Calculated properties

Pb6C5Ge in Pmm2 was studied in r2SCAN, where its near-Fermi-level density of states (DOS, window half-width ≈ 0.4 eV) equals 0.107 states/eV per atom.
W3SnS3Se5 in P3m1 was studied in GFN1-xTB (tight binding) (remark: doubtful: it relaxed to a cell whose proportions differ from the given one's by over 8%), where its near-Fermi-level density of states (DOS, window half-width ≈ 0.4 eV) equals 0.099 states/eV per atom.